Crystal, Case, Functional, Remark, Result
Ti substituting for Si at the asymmetric 82° grain boundary (-1 3 -2)/(-1 0 1) in C54 TiSi2, "lowest arrangement found, 4.97 antisite atoms per nm², with a the shortest axis and c the longest", r2SCAN, not checked against measurements; a lower structure may exist, mean energy of segregation per antisite defect from a substitutional lattice site in bulk TiSi2 (negative if exothermic) -1.35 eV
S substituting for Ti at the coincidence interface of C54 TiSi2(001) with Ti-terminated TiN(111), "substituting for Ti 0.6 Å from the interface plane, one solute atom per 1.38 nm², matched at 7:19 surface cells, rotated by 4.2°, TiN strained by -3.1% and -3.6%, with a the shortest axis and c the longest", r2SCAN, "not checked against measurements; an idealized interface, with no sites tried inside the TiN; may not be fully relaxed; the host has moments that may be an artifact; the interface was relaxed in a higher electronic state; the solute relaxes over 1 Å off that site", ΔE_seg from a substitutional site in bulk TiSi2 (negative = attractive) -2.69 eV
Ti substituting for Si at the coincidence interface of C54 TiSi2(001) with Si-terminated 3C-SiC(111), "substituting for Si 3.2 Å from the interface plane, one antisite atom per 0.59 nm², matched at 3:7 surface cells, rotated by 10.7°, SiC strained by 1.6% and 1%, with a the shortest axis and c the longest", r2SCAN, "not checked against measurements; an idealized interface, with no sites tried inside the SiC", ΔE_seg from a substitutional site in bulk TiSi2 (negative = attractive) -1.26 eV
"Mn on an interfacial Ti site (coherent interface, C54 TiSi2(001) / O-terminated α-quartz SiO2(0001))", "one solute atom per 0.59 nm², matched at 1:1 surface cells, rotated by 0.1°, SiO2 strained by -2.9% and -3.4%, with a the shortest axis and c the longest", RPBE, "not checked against measurements; an idealized interface, with no sites tried inside the SiO2", energy change on moving the solute from a substitutional site in bulk TiSi2 to the most stable segregation site -0.38 eV
Cl substituting for Ti at the metastable form of the coincidence interface of C54 TiSi2(001) with N-terminated wurtzite AlN(000-1), "substituting for Ti 1.1 Å from the interface plane, one solute atom per 0.79 nm², matched at 4:9 surface cells, rotated by 0.1°, AlN strained by 2.5% and 1.9%, with a the shortest axis and c the longest", r2SCAN, "not checked against measurements; an idealized interface, with no sites tried inside the AlN; the clean interface may be only metastable", ΔE_seg from a substitutional site in bulk TiSi2 (negative = attractive) -4.25 eV
Ti substituting for Si at the coincidence interface of C54 TiSi2(001) with Ta-terminated WC-type TaN(0001), "one antisite atom per 1.38 nm², matched at 7:19 surface cells, rotated by 4.2°, TaN strained by -1.2% and -1.8%, with a the shortest axis and c the longest", r2SCAN, "not checked against measurements; an idealized interface, with no sites tried inside the TaN; the host has moments that may be an artifact; the antisite atom relaxes over 1 Å off that site", energy change on moving the solute from a substitutional site in bulk TiSi2 to the most stable segregation site -1.00 eV
Si substituting for Ti at the coincidence interface of C54 TiSi2(001) with two sheets of graphene, "substituting on the most compressed Ti site, one antisite atom per 0.59 nm², matched at 1:4 surface cells, rotated by 0.1°, graphene strained by -2.8% and -3.4%, with a the shortest axis and c the longest", r2SCAN+rVV10, "not checked against measurements; an idealized interface, with no sites tried inside the graphene; the antisite atom relaxes over 1 Å off that site", ΔE_seg from a substitutional site in bulk TiSi2 (negative = attractive) -2.68 eV